Simulation summary

the interface between Ru$_{2}$Si and 4H-SiC(000$\bar{1}$) was studied in r²SCAN with HSE06 band edges (remark: this method failed its lab check), where its Φ$_{Bn}$ equals 1.28 eV and its Φ$_{Bp}$ equals 1.86 eV.